Simulation summary

| crystal | symmetry | case | method | remark | total magnetic moment per cell [μ_B] | largest local magnetic moment (spin contribution) [μ_B] |
|---|---|---|---|---|---|---|
| wurtzite magnesium telluride | - | neutral lithium in an interstitial position, calculated in a cell of 36 atoms | AM05 | doubtful: the moment doesn't fit the electron count, so bands are partly filled on this k-mesh | 0.689 | 0.121 |
| Ti₃SrBa₂O₉ | No. 6 | scandium incorporated on the titanium sublattice (site 1 of 2), 1-in-6 replacement | DFT-PBEsol | doubtful | 0.473 | 0.055 |
| Al₃As₂Sb | No. 44 | neutral antimony vacancy, calculated in a cell of 30 atoms | DFT (LDA) | doubtful: the moment doesn't fit the electron count, so bands are partly filled on this k-mesh | 0.551 | 0.152 |
| CsCl-type thallous iodide | - | neutral iodine interstitial, calculated in a cell of 32 atoms | DFT (LDA) | doubtful | 0.407 | 0.129 |
| Al₅GaN₆ | No. 8 | neutral aluminum interstitial, calculated in a cell of 36 atoms | r²SCAN+D3(BJ) | - | 1 | 0.161 |
| In3PAs2 | I-4m2 | neutral As interstitial, under -1.5% of biaxial strain in the (001) plane, 30-atom cell | revPBE | doubtful: the moment doesn't fit the electron count, so bands are partly filled on this k-mesh | 0.855 | 0.336 |
| cobalt triantimonide skutterudite | - | nickel incorporated on the cobalt sublattice, x_Ni = 25% | DFT (LDA) | doubtful | 0.000 | 0.000 |
| NbTaLi₂O₆ | No. 146 | neutral lithium vacancy (site 1 of 2), calculated in a cell of 40 atoms | DFT-PBE | - | 1 | 0.131 |